According to optB86b-vdW on r²SCAN geometries, Mg in solid solution in Mo3Al (Pm-3n, No. 223) (rich limits set by the pure elements or spontaneous vacancies, ignoring other compounds) (remark: the same calculation in r2SCAN missed its lab check; this route is in doubt) has an activation energy for Mo-vacancy-mediated diffusion at equilibrium under Mo-rich conditions, referenced to the most stable site of 6.76 eV and an equilibrium E_a for Mo-vacancy-assisted diffusion from the ground-state site, Al-rich of 5.53 eV. Experiment gives Re (hcp, P63/mmc) a work function of 4.72 eV. At the r2SCAN level, a (10-11)-oriented surface of Re (P63/mmc, No. 194) (16.8 Å slab, cut between atomic planes 1.75 Å apart, reconstructed in a cell of 5.24 × 5.51 Å at 105°) (remark: in r2SCAN the structure is unstable, or nearly so, even before it's strained) shows a work function φ of 5.08 eV. At the HSE06 level, the Vac_O-Ga_Al associate in sapphire (Al2O3) (in its lowest form at each charge) (remark: the supercell may bias an open shell's anisotropy; not checked against measurements) shows a minimum eigenvalue of the elastic dipole tensor P(q = -1), electron chemical potential at the VBM (positive for a defect that expands the host) of 4.5 eV, a middle of the three eigenvalues of the elastic dipole P, charge state q = -1, Fermi level pinned at the VBM, P > 0 for expansion of 7.3 eV and a highest principal component of the elastic dipole tensor, P_max (charge state -1, Fermi level at the valence band maximum, positive for expansion of the host) of 18.4 eV. At the harmonic transition-state theory on r²SCAN+rVV10//rev-vdW-DF2 level, the reaction Mo(PhEt)2* → Mo(cyclo[C(CHCH3)CHCHCHCHCH])(PhEt)* + H* on Mo(321) precovered with 7.8 H per nm² (1.67 nm² cell, PhEt: ethylbenzene) (remark: the same calculation in rev-vdW-DF2 missed its lab check on clean surfaces' barriers; any barrier to entering the layer is left out; may be too fast, as any rise to the separated fragments isn't counted) shows a log10 of the reactive sticking probability at 300 °C, assuming no blocking by the layer of 0.0. At the HSE06 level, the H_i-O_P associate in InP (charge +1, spin 1/2, about C3v symmetry, nucleus: In with 4 P at 2.55 to 2.56 Å, 6.19 Å from the atom with the most spin, mean of 3 alike) (remark: this charge is never the stable one; the isotropic part lacks core polarization) shows a ¹¹⁵In HFC tensor principal value closest to zero of 85.7 MHz, an indium-115 hyperfine tensor eigenvalue with the second-largest absolute value of 87.4 MHz and an A(¹¹⁵In) principal value (largest in magnitude) of 106 MHz. At the r2SCAN level, the Cd_In defect in InAs (charge -1) shows an interatomic separation r(Cd-As) for the 4 As atoms closest to Cd of 2.64 Å. According to rev-vdW-DF2, the reaction Pt(CH3)2(CO)2* → Pt(CH2)(CH3)(CO)2* + H* on Si-terminated PtSi(011) (axes b < a < c) precovered with 2.5 H per nm² (1.58 nm² cell) (remark: this method missed its lab check on clean surfaces' barriers) has a saddle-point energy with respect to the gaseous reactant of 0.01 eV and a transition-state energy relative to that on the clean surface, both referenced to the gas phase of 0.70 eV. According to harmonic transition-state theory on rev-vdW-DF2, the reaction CH3CH2I* → CH3CHI* + H* on Ir(111) precovered with 11.6 F per nm² (1.03 nm² cell) (remark: this method missed its lab check on clean surfaces' barriers; any barrier to entering the layer is left out) has a log10 of the reactive sticking probability at 300 °C, assuming no blocking by the layer of 0.0. At the binary-encounter-Bethe (BEB) theory on Hartree-Fock orbitals with an ωB97M-V threshold level, gaseous MgH(NEt2) (name: (diethylamido)hydridomagnesium) (remark: not checked against measurements) shows a total electron ionization cross section at 50 eV of 15.8 Å², a total electron ionization cross section at 70 eV of 16.5 Å², a total electron ionization cross section at 100 eV of 15.8 Å², a total electron ionization cross section at 200 eV of 12.3 Å², a total electron ionization cross section at 500 eV of 7.10 Å² and a total electron ionization cross section at 1000 eV of 4.27 Å². According to B3LYP-D4/C-PCM with no outer waters, aqueous [Pt(CH3N5)(OH)4(H2O)] (octahedral, singlet, ligand bound by 1 ring N, protonated at ring N; ligand, in any protonation state: 5-aminotetrazolate) has a largest harmonic wavenumber of 3782 cm-1. According to r²SCAN molecular dynamics, one impact of a neutral 25 eV Ne atom on bare (0001) surface of β-Si3N4 in a reconstructed form (incident along the normal, aimed at a point 0.1 Å from the highest Si atom, on a line that passes 0.10 Å from Si 0.6 Å below the top and 1.66 Å from N at the top, slab at 0 K, at the moment of the greatest force on the projectile) (remark: one trajectory, not a mean) has a force on the incident particle of 59.0 eV/Å, a projectile distance to the closest silicon atom of 1.13 Å, a depth of the impinging particle referenced to the topmost atom of the host (positive downwards) of -0.39 Å and a kinetic energy carried by the projectile of 3.55 eV. At the RPBE level, a single Al adatom on Rh(111) under 1.5% of biaxial compression (remark: not checked against measurements) shows a lowest hopping diffusion barrier of 0.168 eV.